DFT results

* trigonal MoVSeTe3 (P3m1, No. 156): rev-vdW-DF2 spin polarization P close to the Fermi level -17.26 %, highest spin moment of any atom 0.821 Bohr magnetons